## beta-Ga2O3, N atom occupying an O lattice site, oxygen site having 3 gallium neighbours, mean distance 1.87 Å, excess of spin-up over spin-down worth 1 μB at charge 0 and 0 μB at charge -1, charge -1 relaxed to a metastable form
r2SCAN + one-dimensional multiphonon theory with HSE06 coupling results
remark: other routes probably dominate; such values missed their lab check badly, and real capture can be far faster
direct multiphonon capture cross-section at 300 K (electron capture at charge 0): 5.2e-18 cm²

## diamond cubic Si (Fd-3m), interstitial Fe, net spin 3 μB at charge +1 and 2 μB at charge 0
HSE06 + one-dimensional multiphonon theory results
remark: this level is far from its measurements; from an extrapolated curve; other routes probably dominate; such values missed their lab check badly, and real capture can be far faster
direct multiphonon capture cross-section at 300 K (hole capture at charge 0): 2e-23 cm²
direct multiphonon capture cross-section at 450 K (hole capture at charge 0): 7.6e-22 cm²
direct multiphonon capture coefficient at 300 K (hole capture at charge 0): 3e-16 cm³/s
activation energy of the capture cross-section near 300 K (hole capture at charge 0): 0.22 eV